First-principles data

Task: estimate the rev-vdW-DF2 result for Al(CH3CH(CH2)CH3)Cp adsorbed on Al/Co-terminated CoAl(110) (remark: the program warned about an electronic state).
Answer: nearest-neighbour Al_ads–Co_surf distance 2.45 Å, shortest Al(adsorbate)–Al(surface) bond length 2.56 Å, nearest-neighbour C_ads–Co_surf distance 2.07 Å, nearest-neighbour C_ads–Al_surf distance 2.23 Å, longest Al-C bond length in the adsorbate 2.24 Å and d_max(C-C) within the adsorbate 1.54 Å

Task: estimate the rev-vdW-DF2 result for AlHMe2 adsorbed on bare Co(0001) (coverage 1.19 per nm², reacted: split into AlCH3 (on Co), H (on Co) and CH3 (on Co), 1 Al-H and 1 Al-C bonds opened).
Answer: shortest interfacial Al-Co bond, adsorbate Al to substrate Co 2.40 Å

Q: What does rev-vdW-DF2 give for AlCl3 adsorbed on bare CoSi2(111), ending in a Si-Co-Si trilayer (coverage 0.91 per nm², intact)?
A: The shortest interfacial Al-Co bond, adsorbate Al to substrate Co is 2.38 Å.